At the RPBE on r²SCAN+rVV10 geometries level, single Rh adatom on a free-standing pristine 1H-MoS2 monolayer (remark: the same calculation in r2SCAN+rVV10 missed its lab check) shows an E_b at the lowest-energy site, relative to the free atom (positive = bound) of 2.35 eV and an E_TS (through-sheet penetration, free atom = 0) of 2.08 eV.
According to PBEsol on rescaled r²SCAN geometries, a pair of substitutional Si and S atoms on the Cu sublattice of Cu (Fm-3m) (108-site supercell, pair separation 3.79 Å, lattice-site separation 3.57 Å, 4 common host neighbors) (remark: the same calculation in r2SCAN missed its lab check on indium's pairs in Cu and Ag) has an E_bind (> 0 attractive, < 0 repulsive) of 0.014 eV.
At the rev-vdW-DF2 on r²SCAN+rVV10 geometries level, single In adatom on a free-standing pristine 1H-MoSe2 monolayer (remark: the same calculation in r2SCAN+rVV10 missed its lab check) shows an E_b at the lowest-energy site, relative to the free atom (positive = bound) of 1.07 eV and an E_TS (through-sheet penetration, free atom = 0) of 3.92 eV.
At the HSE06+rVV10 on r²SCAN+rVV10 geometries level, single Fe atom on S-deficient freestanding monolayer 1T-HfS2, one S atom removed from the top surface (remark: the same calculation in r2SCAN+rVV10 missed its lab check) shows an E_b at the lowest-energy site, relative to the free atom (positive = bound) of 2.90 eV, an E_TS (through-sheet penetration, free atom = 0) of -1.14 eV, a most favourable site energy, adatom on the perfect sheet taken as zero of -0.21 eV and a transition-state energy of through-layer migration, adatom on the pristine layer as reference of 1.55 eV.
At the r²SCAN+rVV10 level, one V atom on free-standing monolayer h-BN with a divacancy (remark: this method missed its lab check) shows an E_b at the lowest-energy site, relative to the free atom (positive = bound) of 8.26 eV, an E_TS (through-sheet penetration, free atom = 0) of -7.62 eV, a formation energy at the most stable site, referenced to bulk V of -3.35 eV, an energy relative to bulk V at the transition state for passing through of -2.71 eV, a most favourable site energy, adatom on the perfect sheet taken as zero of -7.60 eV and a transition-state energy of through-layer migration, adatom on the pristine layer as reference of -6.96 eV.
According to RPBE on r²SCAN+rVV10 geometries, one Zn atom on free-standing monolayer 1H-MoSe2 with a vacancy of one Mo and three of its Se neighbours (cut from the upper face) (remark: the same calculation in r2SCAN+rVV10 missed its lab check) has an E_b at the lowest-energy site, relative to the free atom (positive = bound) of 0.93 eV, an E_TS (through-sheet penetration, free atom = 0) of -0.75 eV, a most favourable site energy, adatom on the perfect sheet taken as zero of -1.06 eV and a transition-state energy of through-layer migration, adatom on the pristine layer as reference of -0.89 eV.
At the rev-vdW-DF2 on r²SCAN+rVV10 geometries level, one W atom on free-standing pristine monolayer 1H-MoS2, at 6% biaxial tension (remark: the same calculation in r2SCAN+rVV10 missed its lab check) shows an E_b at the lowest-energy site, relative to the free atom (positive = bound) of 6.07 eV and an E_TS (through-sheet penetration, free atom = 0) of -3.71 eV.
According to HSE06+rVV10 on r²SCAN+rVV10 geometries, one Ni atom on free-standing monolayer 1H-MoS2 with a 21.8° tilt boundary of pentagons and heptagons, with S-S bonds (remark: the same calculation in r2SCAN+rVV10 missed its lab check) has an E_b at the lowest-energy site, relative to the free atom (positive = bound) of 5.08 eV, an E_TS (through-sheet penetration, free atom = 0) of -3.63 eV, a most favourable site energy, adatom on the perfect sheet taken as zero of -2.78 eV and a transition-state energy of through-layer migration, adatom on the pristine layer as reference of -1.32 eV.
At the RPBE on r²SCAN+rVV10 geometries level, single Fe atom on freestanding 1H-MoS2 monolayer with two adjacent S column vacancies (four S atoms missing) (remark: the same calculation in r2SCAN+rVV10 missed its lab check) shows an E_b at the lowest-energy site, relative to the free atom (positive = bound) of 3.43 eV, an E_TS (through-sheet penetration, free atom = 0) of -1.63 eV, a most favourable site energy, adatom on the perfect sheet taken as zero of -1.85 eV and a transition-state energy of through-layer migration, adatom on the pristine layer as reference of -0.06 eV.
According to RPBE on r²SCAN+rVV10 geometries, one Ru atom on free-standing graphene with a divacancy rebuilt as three pentagons and three heptagons (remark: the same calculation in r2SCAN+rVV10 missed its lab check) has an E_b at the lowest-energy site, relative to the free atom (positive = bound) of 2.46 eV, an E_TS (through-sheet penetration, free atom = 0) of 0.85 eV, a most favourable site energy, adatom on the perfect sheet taken as zero of -1.55 eV and a transition-state energy of through-layer migration, adatom on the pristine layer as reference of 1.77 eV.
According to rev-vdW-DF2 on r²SCAN+rVV10 geometries, one Y atom on free-standing monolayer h-BN with a four-atom hole (one N and its three neighbours) (remark: the same calculation in r2SCAN+rVV10 missed its lab check) has an E_b at the lowest-energy site, relative to the free atom (positive = bound) of 12.03 eV, an E_TS (through-sheet penetration, free atom = 0) of -12.02 eV, a most favourable site energy, adatom on the perfect sheet taken as zero of -11.45 eV and a transition-state energy of through-layer migration, adatom on the pristine layer as reference of -11.45 eV.
At the RPBE on rescaled r²SCAN geometries level, interstitial O paired with Mo substituting for Al in CuAl2 (I4/mcm) (theta phase, supercell of 96 atoms when defect-free) (remark: not checked against measurements; the interaction reaches far, so further shells and periodic images may matter) shows an E_b of the most stable configuration found (E_b > 0 for attraction) of 0.218 eV.
At the HSE06+rVV10 on r²SCAN+rVV10 geometries level, one Pd atom on free-standing monolayer h-BN with a six-atom hole (one ring) (remark: the same calculation in r2SCAN+rVV10 missed its lab check) shows an E_b at the lowest-energy site, relative to the free atom (positive = bound) of 5.29 eV and a most favourable site energy, adatom on the perfect sheet taken as zero of -4.30 eV.
At the r²SCAN+rVV10 level, single Zn atom on free-standing monolayer 1H-MoS2 with a V_MoS6 vacancy complex (one Mo and its six S neighbours missing) (remark: this method missed its lab check; the empty opening is metastable) shows an E_b at the lowest-energy site, relative to the free atom (positive = bound) of 3.96 eV, a formation energy at the most stable site, referenced to bulk Zn of -2.27 eV and a most favourable site energy, adatom on the perfect sheet taken as zero of -3.76 eV.
According to RPBE on r²SCAN+rVV10 geometries, In adatom on a free-standing 1H-MoTe2 monolayer with a V_Te2 column vacancy (top and bottom Te of the same column missing) (remark: the same calculation in r2SCAN+rVV10 missed its lab check) has an E_b at the lowest-energy site, relative to the free atom (positive = bound) of 1.23 eV and a most favourable site energy, adatom on the perfect sheet taken as zero of -0.63 eV.
At the rev-vdW-DF2 on r²SCAN+rVV10 geometries level, single Pd atom on free-standing monolayer 1H-WSe2 with a V_WSe3 vacancy complex (one W and three neighbouring Se, cut from the upper face) (remark: the same calculation in r2SCAN+rVV10 missed its lab check) shows an E_b at the lowest-energy site, relative to the free atom (positive = bound) of 4.65 eV, an E_TS (through-sheet penetration, free atom = 0) of -4.01 eV, a most favourable site energy, adatom on the perfect sheet taken as zero of -2.69 eV and a transition-state energy of through-layer migration, adatom on the pristine layer as reference of -2.05 eV.
At the rev-vdW-DF2 on r²SCAN+rVV10 geometries level, single Cr atom on unsupported graphene with a six-carbon pore, one hexagon in size, whose 6 pore-edge atoms are substituted by N (remark: the same calculation in r2SCAN+rVV10 missed its lab check) shows an E_b at the lowest-energy site, relative to the free atom (positive = bound) of 4.48 eV and a most favourable site energy, adatom on the perfect sheet taken as zero of -4.07 eV.
At the HSE06+rVV10 on r²SCAN+rVV10 geometries level, an isolated Y atom on unsupported graphene with a 21.8° tilt GB made up of five- and seven-membered rings (remark: the same calculation in r2SCAN+rVV10 missed its lab check) shows an E_b at the lowest-energy site, relative to the free atom (positive = bound) of 2.97 eV, an E_TS (through-sheet penetration, free atom = 0) of 4.24 eV, a most favourable site energy, adatom on the perfect sheet taken as zero of -1.28 eV and a transition-state energy of through-layer migration, adatom on the pristine layer as reference of 5.94 eV.
According to RPBE on r²SCAN+rVV10 geometries, Mo adatom on free-standing monovacancy graphene (one C atom missing) (remark: the same calculation in r2SCAN+rVV10 missed its lab check) has an E_b at the lowest-energy site, relative to the free atom (positive = bound) of 6.66 eV, an E_TS (through-sheet penetration, free atom = 0) of -2.41 eV, a most favourable site energy, adatom on the perfect sheet taken as zero of -6.84 eV and a transition-state energy of through-layer migration, adatom on the pristine layer as reference of -2.58 eV.
At the rev-vdW-DF2 on r²SCAN+rVV10 geometries level, a single Au adatom on free-standing pristine monolayer h-BN under 4% biaxial tensile strain (remark: the same calculation in r2SCAN+rVV10 missed its lab check) shows an E_b at the lowest-energy site, relative to the free atom (positive = bound) of 0.44 eV and an E_TS (through-sheet penetration, free atom = 0) of 6.68 eV.
At the DFT-r2SCAN level, the Mn_Al–F_Al pair (with F off-center) in Al (Fm-3m) (108-site supercell, pair separation 4.26 Å, lattice-site separation 2.82 Å, no common host neighbors, F coordinated by 3 Al) (remark: this method missed its lab check on indium's pairs in Cu and Ag; may include binding to the vacancy beside F; may not be converged with the k-mesh) shows an E_bind (> 0 attractive, < 0 repulsive) of -0.086 eV.
According to r²SCAN+rVV10, one Bi atom on free-standing monolayer 1T-PtS2 with one S vacancy in the upper face (remark: this method missed its lab check; may not be converged) has an E_b at the lowest-energy site, relative to the free atom (positive = bound) of 3.23 eV, an E_TS (through-sheet penetration, free atom = 0) of -0.08 eV, a formation energy at the most stable site, referenced to bulk Bi of -0.68 eV, an energy relative to bulk Bi at the transition state for passing through of 2.47 eV, a most favourable site energy, adatom on the perfect sheet taken as zero of -2.55 eV and a transition-state energy of through-layer migration, adatom on the pristine layer as reference of 0.60 eV.
At the r²SCAN+rVV10 level, one Au atom on free-standing graphene with a four-atom hole (one C and its three neighbours) whose 6 rim atoms each carry one H (remark: this method missed its lab check) shows an E_b at the lowest-energy site, relative to the free atom (positive = bound) of 1.30 eV, a formation energy at the most stable site, referenced to bulk Au of 2.52 eV and a most favourable site energy, adatom on the perfect sheet taken as zero of -0.80 eV.
At the rev-vdW-DF2 on r²SCAN+rVV10 geometries level, single Li atom on unsupported graphene with a six-carbon pore, one hexagon in size, whose 6 pore-edge atoms are substituted by N (remark: the same calculation in r2SCAN+rVV10 missed its lab check) shows an E_b at the lowest-energy site, relative to the free atom (positive = bound) of 4.63 eV and a most favourable site energy, adatom on the perfect sheet taken as zero of -3.32 eV.
At the HSE06+rVV10 on r²SCAN+rVV10 geometries level, single Ta adatom on a free-standing pristine 1H-WS2 monolayer (remark: the same calculation in r2SCAN+rVV10 missed its lab check; a lower state that displaces an atom of the sheet isn't counted) shows an E_b at the lowest-energy site, relative to the free atom (positive = bound) of 2.88 eV.
According to r²SCAN+rVV10, one Re atom on free-standing graphene with a single C vacancy (remark: this method missed its lab check; a second code binds it more weakly) has an E_b at the lowest-energy site, relative to the free atom (positive = bound) of 8.13 eV and an E_TS (through-sheet penetration, free atom = 0) of -4.46 eV.
According to rev-vdW-DF2 on r²SCAN+rVV10 geometries, one Bi atom on free-standing graphene with a divacancy whose 4 rim atoms are replaced by N and O in turn (remark: the same calculation in r2SCAN+rVV10 missed its lab check; may not be converged) has an E_b at the lowest-energy site, relative to the free atom (positive = bound) of 0.52 eV and a most favourable site energy, adatom on the perfect sheet taken as zero of -0.34 eV.
At the RPBE on r²SCAN+rVV10 geometries level, one Cu adatom on free-standing monolayer 1H-MoS2 with one Mo replaced by Re (remark: the same calculation in r2SCAN+rVV10 missed its lab check) shows an E_b at the lowest-energy site, relative to the free atom (positive = bound) of 0.84 eV, an E_TS (through-sheet penetration, free atom = 0) of 2.82 eV, a most favourable site energy, adatom on the perfect sheet taken as zero of -0.07 eV and a transition-state energy of through-layer migration, adatom on the pristine layer as reference of 3.59 eV.
According to HSE06+rVV10 on r²SCAN+rVV10 geometries, single Au atom on freestanding 1H-WSe2 monolayer with two adjacent Se column vacancies (four Se atoms missing) (remark: the same calculation in r2SCAN+rVV10 missed its lab check) has an E_b at the lowest-energy site, relative to the free atom (positive = bound) of 3.41 eV, an E_TS (through-sheet penetration, free atom = 0) of -2.41 eV, a most favourable site energy, adatom on the perfect sheet taken as zero of -2.60 eV and a transition-state energy of through-layer migration, adatom on the pristine layer as reference of -1.60 eV.
At the rev-vdW-DF2 on r²SCAN+rVV10 geometries level, one aluminum atom on an unsupported 1T-HfS2 monolayer with two sulfur vacancies, one on each side, at the closest possible distance (remark: the same calculation in r2SCAN+rVV10 missed its lab check) shows an E_b at the lowest-energy site, relative to the free atom (positive = bound) of 2.66 eV, an E_TS (through-sheet penetration, free atom = 0) of -1.76 eV, a most favourable site energy, adatom on the perfect sheet taken as zero of -0.19 eV and a transition-state energy of through-layer migration, adatom on the pristine layer as reference of 0.72 eV.
At the HSE06+rVV10 on r²SCAN+rVV10 geometries level, single Li atom on S-deficient freestanding monolayer 1T-PtS2, one S atom removed from the top surface (remark: the same calculation in r2SCAN+rVV10 missed its lab check) shows an E_b at the lowest-energy site, relative to the free atom (positive = bound) of 3.05 eV, an E_TS (through-sheet penetration, free atom = 0) of -1.18 eV, a most favourable site energy, adatom on the perfect sheet taken as zero of -0.95 eV and a transition-state energy of through-layer migration, adatom on the pristine layer as reference of 0.92 eV.
At the DFT-r2SCAN level, the Al_Ir–O_Ir pair (with O off-center) in Ir (Fm-3m) (108-site supercell, pair separation 4.85 Å, lattice-site separation 4.72 Å, no common host neighbors, O coordinated by 3 Ir) (remark: this method missed its lab check on indium's pairs in Cu and Ag; may include binding to the vacancy beside O) shows an E_bind (> 0 attractive, < 0 repulsive) of -0.028 eV.